{"formula": "titanium", "sg": "No. 194", "case": "migration of the S interstitial, S adjacent to 6 Ti at the highest saddle of the three-dimensional diffusion path, with host Ti shifted out of lattice positions", "xc": "r2SCAN meta-GGA", "shortest S-Ti distance [Å]": 2.20, "distance of S from the nearest ideal Ti site (a vacated one) [Å]": 1.47, "length of S's hop [Å]": 2.32}